Q: What does PBEsol give for tetragonal CsRbK4Te2H2 (space group I4/mmm, no. 139) (uniaxially strained by -4.5% along [110], zero transverse strain)?
A: The E(ε) − E(0) is 7.367 meV atom⁻¹ and the uniaxial stress (tension positive) is -1.713 GPa.

Q: What does PET-MAD-S 1.6+D3(BJ) (machine-learned potential) give for trigonal HfSnS2Se2 (space group P-3m1, no. 164) ((0001) plane strained biaxially by -1%)?
A: The E(ε) − E(0) is 2.309 meV atom⁻¹ and the mean in-plane stress σ_∥ (positive = tensile) is -1.580 GPa.

Q: What does GFN1-xTB (tight binding) give for hexagonal ordered Si0.5Sn0.5 (space group P-6m2, no. 187) (+2% biaxial strain in (0001), no Poisson relaxation)?
A: The E(ε) − E(0) is 9.432 meV atom⁻¹ and the mean in-plane stress σ_∥ (positive = tensile) is 2.633 GPa.

Q: What does PBEsol give for orthorhombic CaSn2Se3 (space group Immm, no. 71) ([001], [010] shear strain component = +2.25%)?
A: The E(ε) − E(0) is 0.706 meV atom⁻¹ and the shear stress is 0.381 GPa.

Task: estimate the r2SCAN+D4 result for tetragonal SrCu2O2 (space group I41/amd, no. 141) (under uniaxial strain of -1% in the [001] direction).
Answer: E(ε) − E(0) 0.665 meV atom⁻¹ and uniaxial stress (tension positive) -1.478 GPa

Task: estimate the r2SCAN result for orthorhombic Cu2ZnSiSe2Te2 (space group Fmm2, no. 42) (under uniaxial strain of -2% in the [001] direction).
Answer: E(ε) − E(0) 1.455 meV atom⁻¹ and uniaxial stress (tension positive) -0.958 GPa

Task: estimate the PET-OMat-S (machine-learned potential) result for Ag2ZnSiS4 (space group Pmn21) (+2% biaxial strain in the (001) plane).
Answer: E(ε) − E(0) 5.387 meV atom⁻¹ and mean in-plane stress σ_∥ (positive = tensile) 1.973 GPa

Q: What does SevenNet-0+D3(BJ) (machine-learned potential) give for antifluorite dimagnesium carbide ((001) plane strained biaxially by +3%)?
A: The E(ε) − E(0) is 22.07 meV atom⁻¹ and the mean in-plane stress σ_∥ (positive = tensile) is 8.715 GPa.

Q: What does r2SCAN give for NbAsP (space group C2/m) (+1.2% shear strain between [001] and [010])?
A: The E(ε) − E(0) is 0.819 meV atom⁻¹ and the shear stress is 1.272 GPa.

Task: estimate the LDA result for rhombohedral In3Ga2P2Sb3 (space group R3m, no. 160) (under uniaxial strain of +1% in the [0001] direction).
Answer: E(ε) − E(0) 0.862 meV atom⁻¹ and uniaxial stress (tension positive) 0.983 GPa

Task: estimate the PBEsol result for cubic LiVCoAl (space group F-43m, no. 216) ((001) plane strained biaxially by +1.2%).
Answer: E(ε) − E(0) 2.882 meV atom⁻¹ and mean in-plane stress σ_∥ (positive = tensile) 3.268 GPa

Task: estimate the r2SCAN+rVV10 result for monoclinic ordered GeS1.5Se0.5 (space group Pm, no. 6) ((100) plane strained biaxially by -1%).
Answer: E(ε) − E(0) 2.604 meV atom⁻¹ and mean in-plane stress σ_∥ (positive = tensile) -2.060 GPa

Task: estimate the PET-OMAD-S (machine-learned potential) result for BaCa4Cd (space group P4/mmm) (-1.5% biaxial strain in the (001) plane).
Answer: E(ε) − E(0) 1.403 meV atom⁻¹ and mean in-plane stress σ_∥ (positive = tensile) -0.394 GPa

Task: estimate the PBEsol result for trigonal Hg2Zn4S3Se3 (space group P3m1, no. 156) (uniaxially strained by +2% along [0001], zero transverse strain).
Answer: E(ε) − E(0) 3.292 meV atom⁻¹ and uniaxial stress (tension positive) 2.299 GPa

Task: estimate the r2SCAN+D3(BJ) result for Na2PtI6 (space group R-3) (+1.5% uniaxial strain along [11-20]).
Answer: E(ε) − E(0) 0.523 meV atom⁻¹ and uniaxial stress (tension positive) 0.320 GPa

Q: What does LDA give for rhombohedral Cd2Zn2S3Te (space group R3m, no. 160) ((0001) plane strained biaxially by -1%)?
A: The E(ε) − E(0) is 1.612 meV atom⁻¹ and the mean in-plane stress σ_∥ (positive = tensile) is -1.120 GPa.